* ZrSe [P63/mmc, no. 194]: DFT (PBEsol) C33 261.9 GPa, C44 146.7 GPa, νH 0.247, vL (polycrystal) 5.682 km s⁻¹, shear sound speed (polycrystalline) 3.296 km s⁻¹, Debye temperature (elastic) 406.2 K
* Co4RhTi5 [P4/mmm, no. 123]: DFT (PBEsol) C33 237.9 GPa, C44 61.83 GPa, largest single-site spin moment (m_max) 0.720 Bohr magnetons, νH 0.369, vL (polycrystal) 5.888 km s⁻¹, shear sound speed (polycrystalline) 2.678 km s⁻¹
* Nb2W2S7Te [P3m1]: rVV10 C33 58.09 GPa, C44 5.67 GPa, νH 0.342
* Hf2SiGeO8 [I-4m2, no. 119]: DFT (PBEsol) C33 474.7 GPa, C44 98.27 GPa, νH 0.306, vL (polycrystal) 7.013 km s⁻¹, shear sound speed (polycrystalline) 3.706 km s⁻¹, Debye temperature (elastic) 552.9 K